Simulation summary

- BaGaAl [Cm]: DFT-r2SCAN worst-axis resistivity scaling figure of merit ρ$_0$ × λ 47.0 ×10⁻¹⁶ Ω m²
- InAu [Cmcm]: DFT-r2SCAN worst-axis resistivity scaling figure of merit ρ$_0$ × λ 13.4 ×10⁻¹⁶ Ω m²
- Au$_2$Pd$_4$Sr [I4/mmm]: DFT-r2SCAN worst-axis resistivity scaling figure of merit ρ$_0$ × λ 26.0 ×10⁻¹⁶ Ω m²
- Hf$_4$BC$_2$ [Cmcm]: DFT-r2SCAN worst-axis resistivity scaling figure of merit ρ$_0$ × λ 30.2 ×10⁻¹⁶ Ω m²
- InPd$_5$P [P4/mmm]: DFT-r2SCAN worst-axis resistivity scaling figure of merit ρ$_0$ × λ 35.9 ×10⁻¹⁶ Ω m²
- V6C2N [P-3m1]: DFT-r2SCAN worst-axis resistivity scaling figure of merit ρ$_0$ × λ 33.1 ×10⁻¹⁶ Ω m²
- Y5Cu2Ga [I4/mcm]: DFT-r2SCAN worst-axis resistivity scaling figure of merit ρ$_0$ × λ 21.9 ×10⁻¹⁶ Ω m², spin polarisation of the current 1 %
- Ga$_2$Au$_6$Sr [C2/m]: DFT-r2SCAN worst-axis resistivity scaling figure of merit ρ$_0$ × λ 19.4 ×10⁻¹⁶ Ω m²